Computed values

We ran DFT (LDA) on D03-ordered triiron aluminide and found that its total magnetic moment per atom is 1.52 μ_B/atom. In experiments on Fe3Al (Fm-3m), the saturation moment per atom is 1.3 μB. When rhombohedral TiWCN [R3m] is calculated with PET-MAD-S 1.6 (machine-learned potential) (remark: without LO-TO splitting), the top zone-centre optical mode is 663 cm-1.